DFT results

According to hybrid DFT (HSE06), La6As3P in Cm has a mean atomic volume of 33.4 Å³/atom.
According to hybrid DFT (HSE06), HfBaTe₃ in #167 has a mean atomic volume of 34.9 Å³/atom.
At the HSE12s+SOC level, CuHfSc₂ in #123 (-0.5% uniaxial strain parallel to [001]) shows a mean atomic volume of 20.7 Å³/atom.
At the HISS level, RhLaCa₂Sr in #123 shows a mean atomic volume of 37.8 Å³/atom.
According to MS-B86bl, ZnY2Sc in P4/mmm has a mean atomic volume of 26.5 Å³/atom.
At the TM level, In₂VZr₃C₂ in #156 shows a mean atomic volume of 16.8 Å³/atom.
According to MEAM (force field), CoMn in Pm-3m has a mean atomic volume of 11.4 Å³/atom.
According to DFT-PBEsol, AuIn₃As₄ in #121 has a mean atomic volume of 27.1 Å³/atom.
At the SOGGA level, TiCo4Al3 in I4/mmm shows a mean atomic volume of 11.5 Å³/atom.
At the hybrid DFT (HSE06) level, Co₄NbSc in #216 shows a mean atomic volume of 12.5 Å³/atom.
According to BEEF-vdW, Ba2CdIn2O6 in C2/m has a mean atomic volume of 18.8 Å³/atom.
At the DFT-PBEsol level, Rb5NaH6 in P-62m shows a mean atomic volume of 23.4 Å³/atom.
At the PET-OMat-S (machine-learned potential) level, PdCuAs in #216 shows a mean atomic volume of 16.6 Å³/atom.
At the hybrid DFT (HSE06) level, Tl₂BaTe₄ in #66 shows a mean atomic volume of 39.5 Å³/atom.
At the DFT-PBEsol level, Sr₂SbBr in #166 shows a mean atomic volume of 35.5 Å³/atom.
According to DFT (r2SCAN), Ca₃SrS₄ in #65 has a mean atomic volume of 24.3 Å³/atom.